{"compound": "IGZO", "space_group": "P2/m, no. 10", "system": "oxygen–indium divacancy (v_O–v_In), no cation disorder, lowest-energy defect geometry at each charge", "method": "DD-r2SCAN", "remark": "not checked against measurements", "(0/1−) level relative to the valence band maximum [eV]": 1.77, "pressure coefficient of the (0/-1) charge transition level with respect to the valence band edge [meV/GPa]": -9, "∂(E_CBM − ε(0/-1))/∂P [meV/GPa]": 32}
{"compound": "bare Co(0001)", "system": "O atom (in Cl3MoO; bonded to Mo, and to 3 Co of the surface) of the adsorbed product of the step MoOCl4 → MoOCl3* + Cl*, coverage 1.19 per nm²", "method": "r2SCAN+rVV10", "remark": "the product may have lower forms", "d_O-Mo [angstrom]": 1.98, "smallest r(O–Co) to a substrate atom [angstrom]": 1.96, "longest O–Co bond length to the surface [angstrom]": 2.10, "vertical distance above the highest heavy atom of the adsorbate-free surface [angstrom]": 1.4}
{"compound": "interstitial K impurity in hydrogenated silicon carbonitride dielectric (amorphous SiCN:H, [H] = 21 at.%)", "system": "charge state q = +1, electron chemical potential at midgap, average over the cells' most stable sites", "method": "DD-PBE0 on r2SCAN geometries", "remark": "not checked against measurements; the glass is a bond-switching model; the guest binds to a flaw of the glass in some cells; the glass settled further in some cells", "solution energy with a gas-phase K atom as reference [eV]": -1.74}
{"compound": "gaseous Ir(C15H26P)(CO) (C15H26P has SMILES CCP(CC)CC[c-]1c(C)c(C)c(C)c1C)", "system": "from the crystal with space group P21/c, 4 formula units per primitive cell", "method": "rev-vdW-DF2", "total dipole moment μ_tot [D]": 4.77, "average Ir–C bond length [angstrom]": 2.210, "average Ir–P bond length [angstrom]": 2.216}
{"compound": "bare W(110)", "system": "tricarbonyl(1,3-cyclohexadiene)ruthenium adsorbed, 1.13 nm² cell", "method": "optB88-vdW//r2SCAN+rVV10", "remark": "not checked against measurements", "molecular adsorption energy (negative if bound) [eV]": -4.69}
{"compound": "acetylacetonate release SiI2OC(CH3)(CHC(CH3)(O))* → acac* + SiI2* on mixed Ni/Si-terminated NiSi(111)", "system": "acac: acetylacetonate", "method": "rev-vdW-DF2", "oxygen-silicon distance in the activated complex (bond being broken) [angstrom]": 2.49, "transition-state imaginary-mode wavenumber with immobile slab atoms, sign dropped [cm⁻¹]": 42, "net Bader charge of the adsorbate at the transition state [e]": -1.84, "ZPE difference between transition state and initial state [eV]": -0.05}
{"compound": "reaction CH2NH* → CH2* + NH* on Si/Ti-terminated C54-TiSi2(131) (axes a < b < c)", "method": "harmonic transition-state theory on optB88-vdW//rev-vdW-DF2", "remark": "the same calculation in rev-vdW-DF2 missed its lab check on barriers", "log10 k_fwd (s⁻¹) at 200 °C": 3.4, "log10 k_fwd (s⁻¹) at 300 °C": 5.3, "log10 k_fwd (s⁻¹) at 400 °C": 6.7, "common logarithm of the rate constant of the back reaction in s⁻¹ per site, at 300 °C and unit coverages": -5.5, "reactive sticking coefficient at 300 °C (log10)": 0.0}
{"compound": "pentatitanium trisilicide", "space_group": "P63/mcm, no. 193", "system": "Cu in solid solution, rich conditions defined by equilibrium with the elemental solids or by vacancy formation energies falling to zero, other intermetallic or compound phases disregarded", "method": "RPBE on r2SCAN geometries", "remark": "not checked against measurements", "equilibrium Ea for interstitial diffusion from the ground-state site, Ti-rich [eV]": 1.51, "equilibrium Ea for interstitial diffusion from the ground-state site, Si-rich [eV]": 1.16}
{"compound": "the reaction Mo(CH2CHCH2)(CO)* → Mo(CO)* + CH2CHCH2* on Mo(321)", "method": "harmonic transition-state theory on optB88-vdW//rev-vdW-DF2", "remark": "the same calculation in rev-vdW-DF2 missed its lab check on barriers", "log10 k_fwd (s⁻¹) at 200 °C": 5.8, "log10 k_fwd (s⁻¹) at 300 °C": 7.0, "log10 k_fwd (s⁻¹) at 400 °C": 7.8, "common logarithm of the rate constant of the back reaction in s⁻¹ per site, at 300 °C and unit coverages": 8.1}
{"compound": "vapor-phase conversion of Rh(CH2CHCH2)(CO) into RhH(CH2CHCH2)(SiH3)(CO) via SiH4 oxidative addition", "method": "ωB97M-V//ωB97X-D3(BJ)", "remark": "this method missed its lab check on transition metals' reaction enthalpies; the bond is only partly broken in the product", "heat of reaction ΔH at 298 K [kJ mol⁻¹]": -130.2, "ΔG_rxn (100 °C, 1 bar) [kJ mol⁻¹]": -75.7, "ΔG_rxn (200 °C, 1 bar) [kJ mol⁻¹]": -60.9, "ΔG_rxn (300 °C, 1 bar) [kJ mol⁻¹]": -46.3, "ΔG_rxn (400 °C, 1 bar) [kJ mol⁻¹]": -31.8}
{"compound": "amorphous Si3N4 film surface with NH2 and NH site densities of 4.3 and 4.3 nm⁻², respectively", "system": "reaction N-H* + HfCl4 → N-HfCl3* + HCl at a full inhibitor layer of benzotriazole (bound by benzotriazole + NH2* → C6H4N3* + NH3; 3.4 per nm²), less one molecule per cell,, 1.16 nm² periodic slab, gas held at 10 Pa", "method": "transition-state theory on optB88-vdW//r2SCAN+rVV10", "remark": "not checked against measurements; from a constrained structure, not a true saddle; its edge-sharing tetrahedra may be unusually reactive; one patch of a glass that a learned potential made; the slab has a lower form; with estimated vibrations", "log10 of the rate constant from the adsorbed state in s⁻¹ at 250 °C": 1.6}
{"compound": "alpha-quartz SiO2", "space_group": "P3221", "system": "P on O's site, charge 0, spin 1/2, about C1 symmetry, nucleus: O with 2 Si at 1.61 Å, 3.08 Å from the atom with the most spin", "method": "r2SCAN on HSE06 geometries", "¹⁷O NQCC [MHz]": -5.35, "N↑ − N↓ in the atom's Voronoi cell [electrons]": 0.027}
{"compound": "the reaction SiF* → F* + Si* on Si-terminated MnP-type RhSi(011) (axes b < a < c)", "method": "harmonic transition-state theory on RPBE//rev-vdW-DF2", "log10 k_fwd (s⁻¹) at 200 °C": 3.8, "log10 k_fwd (s⁻¹) at 300 °C": 5.3, "log10 k_fwd (s⁻¹) at 400 °C": 6.4, "common logarithm of the rate constant of the back reaction in s⁻¹ per site, at 300 °C and unit coverages": 2.9}
{"compound": "Si(110) terminated by one H atom per outermost Si atom", "system": "reaction Si-H* + MoO2Cl2 → Si-MoO2Cl* + HCl (ligand exchange on a hydrogen-ended surface), 1.25 nm² slab cell", "method": "HSE06-D3(BJ)//r2SCAN+rVV10 with a CCSD(T) cluster correction", "remark": "not checked against measurements", "desorption energy E_des (gaseous product) [eV]": 0.17}
{"compound": "gas-phase encounter complex of Si(CH3)3(OCH3) and SiH3OH leading to Si(CH3)3(OSiH3) and CH3OH", "system": "singlet; second reactant: a molecular model of a lone silanol, in its smallest model; surface modeled: silica", "method": "PBE0-D3(BJ)//ωB97X-D3(BJ)", "remark": "not checked against measurements", "ΔH(298 K) relative to separated reactants [kJ mol⁻¹]": -31.6}
{"compound": "Li2RhGa", "space_group": "F-43m", "method": "HSE06 hybrid DFT", "remark": "not checked against measurements", "total Fermi surface area, summed over both spins [Å⁻²]": 32.3, "average carrier speed at the Fermi level [×10⁵ m/s]": 9.96, "Fermi-level DOS per atom [states/(eV atom)]": 0.272}
{"compound": "amorphous InZnO_x (In/Zn = 1/5)", "system": "Zn atom (bonded to 3 O; to 4 O without the defect; 2.38 Å from the defect) at an O vacancy (charge 0; the missing O was bonded to 1 In and 4 Zn; nearest metals Zn at 1.7 Å, Zn at 1.7 Å, In at 2.3 Å, Zn at 2.3 Å and Zn at 2.4 Å)", "method": "HSE06 on r2SCAN geometries", "remark": "such values missed their lab check; a learned potential made the glass; it may ionize in a larger cell", "⁶⁷Zn quadrupole coupling constant (C_Q) [MHz]": 50.0}
{"compound": "reaction Al(Me-amd)* → Al* + Me-amd* on Al/Ir-terminated IrAl(110)", "system": "Me-amd: N,N'-dimethylacetamidinate", "method": "r2SCAN+rVV10//rev-vdW-DF2", "remark": "this method puts whole depositions too far uphill", "ΔrE for separately adsorbed species [eV]": 0.94}
{"compound": "a-In–Ga–Zn–O with cation ratio In:Ga:Zn = 2:3:1", "system": "In atom (neighbours O at 2.01, 2.08 and 2.10 Å; nearest metal In at 3.16 Å; 1.67 Å from the defect) with the most spin in its sphere at an O vacancy (charge +1; the missing O was bonded to 3 In; nearest metals In at 1.7 Å, In at 2.2 Å, In at 2.3 Å, Ga at 3.1 Å and Zn at 3.4 Å)", "method": "HSE06 on r2SCAN geometries", "remark": "not checked against measurements; a learned potential made the glass; this method's Ga and In couplings were 30 to 70% too small in two measured radicals; the isotropic part lacks core polarization; this form is never the stable one in HSE06", "a_iso(¹¹⁵In) [MHz]": 2971, "A_min(¹¹⁵In) (hyperfine principal value of smallest magnitude) [MHz]": 2880, "A_mid(¹¹⁵In) (hyperfine principal value of intermediate magnitude) [MHz]": 2888, "principal ¹¹⁵In hyperfine coupling constant of greatest magnitude [MHz]": 3144}
{"compound": "SiMeCl3 adsorbed on bare RuAl(110)", "system": "not dissociated, surface concentration 1.00E14 cm-2", "method": "rev-vdW-DF2", "remark": "the same calculation in r2SCAN+rVV10 missed its lab check; at best metastable, as a reacted form is lower in r2SCAN+rVV10", "E_ads (negative for stable adsorption) [eV]": -0.81}
{"compound": "a-In–Ga–Zn–O with cation ratio In:Ga:Zn = 3:2:1", "system": "In atom (with a share of the trapped electrons; neighbours O at 2.11, 2.15 and 2.20 Å; nearest metal In at 2.80 Å; 2.22 Å from the defect) at an O vacancy holding one H (charge -1; as H on metal; the missing O was bonded to 2 In and 2 Ga; nearest metals Ga at 2.0 Å, In at 2.1 Å, In at 2.2 Å, Ga at 2.2 Å and In at 3.5 Å)", "method": "HSE06 on r2SCAN geometries", "remark": "such values missed their lab check, which had only other elements; a learned potential made the glass; metals trap two of the electrons, and in HSE06 such forms are almost never as stable as charge +1", "QCC C_Q for In-115 [MHz]": -401, "asymmetry parameter of the nuclear quadrupole interaction": 0.07}
{"compound": "previously bare (111) facet of bixbyite-phase In2O3 on which O atoms at an areal density of 1.7 nm⁻² have each been replaced with 2 Br", "system": "removal of one surface atom as InBr3(g), lateral cell area of 1.78 nm²", "method": "r2SCAN+rVV10", "remark": "not checked against measurements; an upper bound", "E_removal (easiest site found, any ligands from the surface) [eV]": 5.77}
{"compound": "gas-phase reaction TiBr(NMe2)3 → Ti(NMe2)3 + Br", "method": "a collision-limit estimate on PBE0-D3(BJ)", "remark": "not checked against measurements", "log10 of an upper bound on the high-pressure rate constant in s⁻¹ at 200 °C": -28.0, "log10 of an upper bound on the high-pressure rate constant in s⁻¹ at 300 °C": -20.1, "log10 of an upper bound on the high-pressure rate constant in s⁻¹ at 400 °C": -14.6}
{"compound": "reaction Ir(acac)(CO)2* → Ir(acac)(CO)* + CO* on Ir(111) precovered with 7.4 O per nm²", "system": "1.61 nm² cell, acac: acetylacetonate", "method": "RPBE//rev-vdW-DF2", "TS energy vs. gas-phase reactant [eV]": 0.83, "ΔETS relative to the clean surface (gas-phase reference for both) [eV]": 1.01}
{"compound": "otherwise H-covered 4H-SiC(000-1) with bilayer steps", "system": "reaction Br* + H* → HBr(g) (recombinative desorption) at two neighbouring atoms of a step's edge (Si-Br and Si-H), 2.62 nm² cell", "method": "transition-state theory on ωB97M-V//r2SCAN+rVV10", "remark": "r2SCAN+rVV10 missed its lab check on barriers; a spin crossing wasn't calculated; the products lie above the transition state; the saddle may be that of another motion", "log10 of the rate coefficient for crossing the barrier, in s⁻¹, at 1100 °C": -0.7, "log10 of the rate coefficient for crossing the barrier, in s⁻¹, at 1350 °C": 1.7, "log10 of the rate coefficient for crossing the barrier, in s⁻¹, at 1600 °C": 3.6}
{"compound": "monoclinic hafnium oxide", "space_group": "P21/c, no. 14", "system": "phosphorus-for-hafnium substitution (P_Hf), relaxed off-site P configuration, +1 charge state", "method": "DFT (PBEsol)", "P–O distance (5th nearest O among the neighbors of P and of its original site) [angstrom]": 2.86, "P–O bond-stretching force constant (5th closest O atom among the neighbours of P and of its original site) [eV/Å²]": -1.8, "P–O distance (6th nearest O among the neighbors of P and of its original site) [angstrom]": 2.94, "P–O bond-stretching force constant (6th closest O atom among the neighbours of P and of its original site) [eV/Å²]": -1.9, "P–O distance (7th nearest O among the neighbors of P and of its original site) [angstrom]": 2.96, "P–O bond-stretching force constant (7th closest O atom among the neighbours of P and of its original site) [eV/Å²]": -1.2}
{"compound": "dissociation of adsorbed H2O into adsorbed OH and H on O-precovered Ru(0001) (11.8 O atoms per nm²)", "system": "simulation cell of 1.02 nm² in the surface plane", "method": "rev-vdW-DF2", "remark": "this method missed its lab check on clean surfaces' barriers", "reverse Ea relative to isolated adsorbed products [eV]": 0.52, "TS energy vs. gas-phase reactant [eV]": 0.40, "ΔETS relative to the clean surface (gas-phase reference for both) [eV]": 0.21}
{"compound": "clean TiN(100)", "system": "reaction SiMe(NMe2)3 → C7H20N3Si* + H* (by C-H scission, on the surface's metal atoms; SiMe(NMe2)3 = tris(dimethylamino)(methyl)silane), lateral cell area: 1.16 nm²", "method": "rev-vdW-DF2//r2SCAN+rVV10", "remark": "r2SCAN+rVV10 missed its lab check on barriers", "barrier height measured from the adsorbed state [eV]": 1.66, "TS energy relative to separated reactants [eV]": 0.66}
{"compound": "Si dopant on the Al sublattice at the (10-10)-plane 180° domain wall in wurtzite AlN", "system": "zigzag IDB*, defect charge +1 e, 1 defect/185 Å² of domain wall", "method": "r2SCAN on r2SCAN+rVV10 geometries", "remark": "not checked against measurements; uncorrected for its images' field, which can attract the wall", "domain-wall binding energy of the defect (positive = bound) [eV]": 0.096, "absolute domain-to-domain energy difference of the defect [eV]": 0.000}
{"compound": "HCl adsorbed on hydroxylated monoclinic ZrO2(-111) with 4.5 × 10¹⁴ bridging OH per cm²", "system": "coverage 0.75 per nm², reacted: split into Cl (on Zr) and H (on O), 1 Cl-H bond opened", "method": "r2SCAN+rVV10", "net Bader charge of the original adsorbate species [e]": -0.11, "ΔE_vac on adsorption [eV]": 0.32}
{"compound": "gaseous Ti(NH2)3⁻", "system": "singlet, anion of: triamidotitanium", "method": "ωB97M-V//ωB97X-D3(BJ)", "remark": "a ground state's spin is unsure; spin-contaminated; more diffuse functions might bind the anion more; the ion is at best metastable", "triplet energy relative to the singlet (without ZPE) [eV]": 0.01}
{"compound": "substrate-free film of 5 cation planes cut parallel to (210) from a halite-type MgO crystal (Fm-3m)", "system": "no adsorbates", "method": "r2SCAN+rVV10", "remark": "not checked against measurements", "surface stress along the 4.19 Å cell edge (tensile positive) [N/m]": 5.43, "in-plane surface stress normal to the 4.19 Å lattice vector (positive = tensile) [N/m]": -1.32, "absolute in-plane shear surface stress parallel to the 4.19 Å cell edge [N/m]": 0.00}